DFT results

formula & symmetry & functional & result \\
\hline
Hf6Fe2N & P2_1/c, no. 14 & r2SCAN meta-GGA & average Bader charge of Hf 1.06 e; average Bader charge of Fe -2.20 e; average Bader charge of N -1.96 e \\
Cu3MnGa2Se6 & Fdd2, no. 43 & r2SCAN meta-GGA & average Bader charge of Cu 0.46 e; average Bader charge of Mn 1.11 e; average Bader charge of Ga 1.06 e; average Bader charge of Se -0.77 e \\
Y2MgVO6 & C2/m, no. 12 & r²SCAN+U & average Bader charge of Y 2.23 e; average Bader charge of Mg 1.75 e; average Bader charge of V 2.21 e; average Bader charge of O -1.40 e \\
Cs2Pt3NpS6 & Fmmm, no. 69 & r²SCAN+rVV10 & average Bader charge of Cs 0.83 e; average Bader charge of Pt 0.17 e; average Bader charge of Np 1.98 e; average Bader charge of S -0.69 e \\
YScAuZn & F-43m, no. 216 & r2SCAN meta-GGA & average Bader charge of Y 1.66 e; average Bader charge of Sc 1.55 e; average Bader charge of Au -2.12 e; average Bader charge of Zn -1.08 e \\
MgPd4Au3 & I4/mmm, no. 139 & r2SCAN meta-GGA & average Bader charge of Mg 1.63 e; average Bader charge of Pd -0.21 e; average Bader charge of Au -0.27 e \\
Mn3GeN & I4/mcm, no. 140 & r2SCAN meta-GGA & average Bader charge of Mn 0.85 e; average Bader charge of Ge -0.91 e; average Bader charge of N -1.65 e \\
Rh5Pt12Ag & C2/m, no. 12 & r2SCAN meta-GGA & average Bader charge of Rh 0.27 e; average Bader charge of Pt -0.13 e; average Bader charge of Ag 0.28 e \\
Zr2Mo4C3As3 & C2/c & r2SCAN meta-GGA & average Bader charge of Zr 1.80 e; average Bader charge of Mo 1.07 e; average Bader charge of C -1.66 e; average Bader charge of As -0.97 e \\
FrAmTe4 & P4/nbm & r²SCAN+rVV10 & average Bader charge of Fr 0.78 e; average Bader charge of Am 1.45 e; average Bader charge of Te -0.56 e \\
Nb4NiP & P4/mcc, no. 124 & r2SCAN meta-GGA & average Bader charge of Nb 0.65 e; average Bader charge of Ni -1.21 e; average Bader charge of P -1.40 e \\
Ba4AsI5 & C2/m, no. 12 & r²SCAN+rVV10 & average Bader charge of Ba 1.43 e; average Bader charge of As -1.89 e; average Bader charge of I -0.77 e \\
chalcopyrite InGaP2 & - & r2SCAN meta-GGA & average Bader charge of In 0.96 e; average Bader charge of Ga 0.92 e; average Bader charge of P -0.94 e \\
SnICl & Pnma, no. 62 & r²SCAN+rVV10 & average Bader charge of Sn 1.17 e; average Bader charge of I -0.48 e; average Bader charge of Cl -0.69 e \\
NaBa3TaS6 & R-3c, no. 167 & r²SCAN+rVV10 & average Bader charge of Na 0.86 e; average Bader charge of Ba 1.49 e; average Bader charge of Ta 2.27 e; average Bader charge of S -1.27 e \\
Pd5Pt6Al & Cmmm, no. 65 & r2SCAN meta-GGA & average Bader charge of Pd 0.04 e; average Bader charge of Pt -0.39 e; average Bader charge of Al 2.17 e \\
C11H17NO9Zn & P1, no. 1 & r²SCAN+rVV10 & average Bader charge of N -1.32 e; average Bader charge of H 0.36 e; average Bader charge of Zn 1.42 e; average Bader charge of C 0.47 e; average Bader charge of O -1.26 e \\
Cs7O2Br3 & I4/mmm, no. 139 & r²SCAN+rVV10 & average Bader charge of Cs 0.79 e; average Bader charge of O -1.48 e; average Bader charge of Br -0.84 e \\
Cu2BSe3 & Cmc21 & r2SCAN meta-GGA & average Bader charge of Cu 0.46 e; average Bader charge of B 0.77 e; average Bader charge of Se -0.56 e \\
Sr4N2BrCl & P2/m, no. 10 & r2SCAN meta-GGA & average Bader charge of Sr 1.44 e; average Bader charge of N -2.02 e; average Bader charge of Br -0.84 e; average Bader charge of Cl -0.87 e \\
La3Rh7Sn2 & R-3m, no. 166 & r2SCAN meta-GGA & average Bader charge of La 1.44 e; average Bader charge of Rh -0.73 e; average Bader charge of Sn 0.38 e \\
Rb2AgCl7 & C2/m & r²SCAN+rVV10 & average Bader charge of Rb 0.88 e; average Bader charge of Ag 0.91 e; average Bader charge of Cl -0.38 e \\
spinel cobalt(II,III) oxide & - & r²SCAN+U & average Bader charge of Co 1.47 e; average Bader charge of O -1.10 e \\
CaLaPd5As2 & P4/mmm, no. 123 & r2SCAN meta-GGA & average Bader charge of Ca 1.36 e; average Bader charge of La 1.67 e; average Bader charge of Pd -0.46 e; average Bader charge of As -0.35 e \\